[r2SCAN] CsKSnF6 [P312]: theoretical min. direct gap = 6.49 eV, theoretical band gap with SOC = 6.49 eV
[r2SCAN+rVV10] CoSe2 [P-3m1]: unscreened free-electron (Drude) plasma energy = 4.36 eV, lowest principal unscreened plasma frequency = 3.20 eV, lowest bulk plasmon energy = 6.35 eV, opaque-surface solar absorptance α_sol = 45 %, visible transmittance T_vis at a film thickness of 10 nm = 29 %, hyperbolic bandwidth = 0.00 eV
[r2SCAN+rVV10] claudetite II (As2O3): mean Bader charge on arsenic atoms = 1.83 e, mean Bader charge on oxygen atoms = -1.22 e
[r2SCAN] Gd3In [Pm-3m]: Js = 2.33 T, spin polarization at EF = 34 %
[r2SCAN] SrCuP2 [Fmm2]: intraband plasma frequency = 3.07 eV, RMS Fermi velocity = 3.78 ×10⁵ m/s, interconnect figure of merit ρλ = 22.0 ×10⁻¹⁶ Ω m², minimum plasma frequency = 0.88 eV, maximum plasma frequency = 3.77 eV, resistivity–mean free path product along the best axis = 15.5 ×10⁻¹⁶ Ω m²
[r2SCAN+rVV10] C12H11N3O [P21]: theoretical min. direct gap = 2.33 eV
[r2SCAN] LiAcNH [P4/nmm]: principal component of the electric field gradient at the nitrogen site = -0.056 ×10²¹ V/m², (Vxx − Vyy)/Vzz at the N site = 0.00, magnitude of e²qQ/h at the N site = 0.028 MHz, highest ν_NQR(N) = 0.021 MHz, principal component of the electric field gradient at the hydrogen site = -0.089 ×10²¹ V/m², (Vxx − Vyy)/Vzz at the H site = 0.00
[r2SCAN+U] FeTaNbO6 [P42nm]: mean Fe spin moment together with the spin it induces in its surroundings = 4 μ_B